- beta-Ga2O3 [C2/m], Al on Ga's site next to Mg on Ga's site, charge 0, spin 1/2, on the Ga site with 6 O at a mean 2.00 Å and the Ga site with 6 O at a mean 2.00 Å, about C1 symmetry, nucleus: O with 2 Ga at 1.86 Å and 1 Al at 1.88 Å, 2.65 Å from the atom with the most spin: hybrid DFT (HSE06) net p spin on the atom (in its PAW sphere) 0.043 electrons
- iridium (Ir) [Fm3̄m], cleavage along a (111) plane doped with S at Ir sites, 3.91 S atoms/nm² (1 per 4 primitive surface cells), charge-neutral supercell, cleaved between atomic layers 2.22 Å apart, S on the relaxed cleavage surface: DFT (r2SCAN) work function (of the face with S) 5.3 eV
- an extra Ge atom in amorphous Ta50N32O18, relaxed from the largest voids, mean over sites: DFT (r2SCAN) (remark: a learned potential made the glass) Bader charge of Ge (at the easiest hop's saddle) 0.18 e, Bader volume of Ge (at the easiest hop's saddle) 17.2 Å³, magnetic moment of Ge (at the easiest hop's saddle) 0 μB, distance from Ge to its nearest atom (at the easiest hop's saddle) 1.99 Å
- RuTi [Pm-3m], F trapped at a vacancy of Ru: RPBE on rescaled r2SCAN geometries (remark: not checked against measurements) log10 of the vacancies per host atom needed to trap half of the F (100 °C) -45.4, log10 of the vacancies per host atom needed to trap half of the F (400 °C) -25.3, log10 of the vacancies per host atom needed to trap half of the F (800 °C) -15.9
- diamond cubic silicon, Au on a lattice site paired with C on a lattice site, lowest-energy configuration for each charge state: DD-r2SCAN relaxation volume (charge +1, Fermi level at the valence band top) -21.8 Å³, relaxation volume (charge +1, Fermi level at the conduction band bottom) -24.5 Å³, slope of the formation energy with tensile biaxial strain in the (001) plane (charge +1, Fermi level at the valence band top) 170 meV/%, slope of the formation energy with tensile strain under uniaxial stress along [110] (charge +1, Fermi level at the valence band top, minimum over orientations) 6 meV/%, slope of the formation energy with tensile strain under uniaxial stress along [110] (charge +1, Fermi level at the valence band top, maximum over orientations) 153 meV/%
- wurtzite AlN alloyed with Be and Sn at 4.17% and 4.17% of the cation sites, respectively, zero stress, one Al₄₄Be₂Sn₂N₄₈ SQS supercell, best unconstrained minimum-energy path found for switching 48 f.u.: DFT (LDA) (remark: not checked against measurements) switching barrier 91.6 meV per formula unit
- HfO₂(001) (monoclinic, hydroxylated, bridging OH at 7.6 nm⁻²), Ti atom (in C9H21O3Ti; bonded to 3 O, and to 3 O of the surface) of the adsorbed product of the step O-H* + Ti(OiPr)4 → O-Ti(OiPr)3* + iPrOH, adsorbate coverage of 0.95 per nm²: r2SCAN on r2SCAN+rVV10 geometries (remark: the product may have lower forms) Bader charge of Ti (ground state) 2.30 e, Bader charge of Ti (with the core hole, counting its charge) 2.08 e, adsorbate's gain of Bader electrons with the core hole (which overstates the charge transfer) 0.44
- wurtzite aluminum nitride [P6₃mc], Ta incorporated on the Al sublattice, charge 0, spin 1, about C3v symmetry, nucleus: N with 3 Al at 1.86 to 1.89 Å and 1 Ta at 2.04 Å, 2.04 Å from the atom with the most spin, mean of 3 alike: r2SCAN on HSE06 geometries quadrupole coupling eQVzz/h of ¹⁴N 0.47 MHz, net spin on the atom (in its Voronoi cell) 0.088 electrons